Formula	Symmetry	System	Method	Remark	Result
hexagonal Mn3Co	P-6m2	-	MS1	-	density of states within about 0.4 eV of the Fermi level 1.173 states/eV per atom
tetragonal TiCd	P4/nmm	-	PBEsol+DMFT	-	largest lasting moment of a d shell in the paramagnet 0.117 μB; largest instantaneous moment of a d shell 1.704 μB; mass enhancement of the quasiparticles 1.208
Mn2Ga2Se5	-	atomically thin sheet, bilayer, 0° twist, Se over deeper-lying Se	r2SCAN	-	density of states within about 0.2 eV of the Fermi level 0.056 states/eV per atom; largest spin moment on one atom 4.526 μB
cubic BaSrGaNbO6	F-43m	m/n superlattice, m = 1, n = 1	SevenNet-0 (machine-learned potential)	-	shear modulus (Hill average) 75.01 GPa; Young's modulus (Hill average) 192.4 GPa; highest zone-centre vibration of the computed cell 758.3 cm⁻¹; Poisson's ratio (Hill average) 0.283; longitudinal speed of sound in a polycrystal 6.399 km/s; transverse speed of sound in a polycrystal 3.522 km/s
cubic Mn2FeGe	F-43m	-	r2SCAN	doubtful: the run may have ended in a false, metastable or unconverged electronic or spin state	net moment 2.04 μB per atom
monoclinic W2IrPt	P2/m	m/n superlattice, m = 4, n = 4	PBEsol	-	energy of formation -0.31 eV per atom
cobalt monoselenide	-	atomically thin sheet	r2SCAN+rVV10	-	energy of formation -0.04 eV per atom
hexagonal TiCu2	P6/mmm	-	PBEsol+SOC	-	density of states within about 0.4 eV of the Fermi level 0.721 states/eV per atom
tetragonal Ti2ZnCdMg4	P4/mmm	m/n superlattice, m = 1, n = 1	PBEsol	not the ground state; doubtful	spin polarisation near the Fermi level 1.14 %; largest spin moment on one atom 0.807 μB
LaAuAlGa2	Imm2	-	HISS	-	volume 20.4 Å³ per atom
tetragonal Nb2CrIr	P4/mmm	-	r2SCAN	-	density of states within about 0.4 eV of the Fermi level 0.692 states/eV per atom
tetragonal ZrSnS4	I-4	-	PET-OMat-S (machine-learned potential)	-	shear modulus (Hill average) 5.86 GPa; Young's modulus (Hill average) 14.49 GPa; elastic constant C11 14.92 GPa; elastic constant C12 1.34 GPa; elastic constant C13 9.67 GPa; elastic constant C33 22.20 GPa